Computed values

| Compound | Case | Theory | Remark | Mean adsorption energy per atom relative to free atoms (positive = exothermic) [eV] |
|---|---|---|---|---|
| a 4-atom Nb cluster on Si(111), with one CH3 on each top Si atom | lowest form found, unreacted with the surface | rev-vdW-DF2 | the same calculation in r2SCAN+rVV10 missed its lab check; rests on an intact structure that is metastable against reacting with the surface; the program warned about an electronic state | 4.04 |